First-principles data

SrAuSn (C2/m) by r2SCAN -> mean Bader charge (Sr) 1.39 e, mean Bader charge (Au) -1.13 e, mean Bader charge (Sn) -0.26 e
Sr2NiAgN (P4/mmm) by r2SCAN -> mean interband ε2 from 800 to 2500 nm 13